- YSbSe₃ (P2₁/m, No. 11), antimony-site manganese, at the allowed chemical potentials that minimize its formation energy: r²SCAN+rVV10 with HSE06 band edges (remark: further charges may be stable) formation energy ΔEf with the Fermi level at the center of the bandgap 0.25 eV
- amorphous Ca0.7Si0.3O1.3 on 4H-SiC: r2SCAN (remark: a learned potential made the glass) ρ (insulator) 2.873 g/cc, high-frequency dielectric constant of the insulator 2.850
- Rb₂LaGdO₄ (rubidium lanthanum gadolinium oxide) (P3̄m1, No. 164): r²SCAN + spin-orbit coupling magnetic anisotropy energy density 0.036 MJ/m³, magnetocrystalline anisotropy (MCA) 0.034 meV per magnetic atom
- Pb (111) on an Al₂O₃ (100) (β-gallia type) substrate: r²SCAN+rVV10 interface spacing 3.27 angstrom